First-principles data

We ran r²SCAN with spin–orbit coupling on the cesium neptunium niobium oxide Cs2NpNb3O12 (R-3m, #166) and found that its valence-band spin splitting is 0.00 meV, its α (VB spin splitting) is 0.00 eV Å, its conduction band spin-splitting energy is 0.00 meV and its conduction-band spin-splitting coefficient α is 0.00 eV Å.

We ran r²SCAN+U on Sr2W3O10 (C2/m) and found that its electron effective mass m* is 1.60 m_0.

We ran r²SCAN+rVV10 on AgSbS2 (P21/m) and found that its density-of-states mass md* for holes is 1.7 m_0, its valence band effective density of states Nv at 300 K is 5.3e+19 cm^-3 and its energy separation between the two highest valence bands is 0.41 eV.

When the copper platinum sulfide CuPt4S8 (R-3m, #166) is calculated with DFT-r2SCAN, the interband ε2 at 0.5 eV is 17, the interband ε2 at 0.75 eV is 13, the interband ε2 at 1 eV is 14, the interband ε2 at 1.25 eV is 8.0, the interband ε2 at 1.5 eV is 8.2 and the interband ε2 at 2 eV is 12.

When Co2Rh2Pt (C2/m) is calculated with DFT-r2SCAN, the saturation magnetization is 1.08 T and the electron spin polarisation at εF is -31 %.

We ran DFT-r2SCAN on VMo4Al (C2/m) and found that its R at λ = 450 nm is 57 %, its R at λ = 550 nm is 58 %, its R at λ = 633 nm is 60 % and its R at λ = 650 nm is 61 %.

We ran DFT-r2SCAN on the Y-Zn-Ga compound Y3Zn4Ga4 (Immm, #71) and found that its avg. Bader vol. (Y) is 16.7 Å³, its avg. Bader vol. (Zn) is 18.7 Å³ and its avg. Bader vol. (Ga) is 21.9 Å³.

When the Eu-Mn-Al compound Eu2Mn5Al12 (R-3m, #166) is calculated with DFT-r2SCAN, the occupation n_5d per Eu atom is 2.1, the mean energy of the filled europium 5d states measured from the Fermi level is -2.75 eV, the occupation n_4f per Eu atom is 6.8, the mean energy of the filled europium 4f states measured from the Fermi level is -0.43 eV, the occupation n_3d per Mn atom is 5.8 and the mean energy of the filled manganese 3d states measured from the Fermi level is -2.66 eV.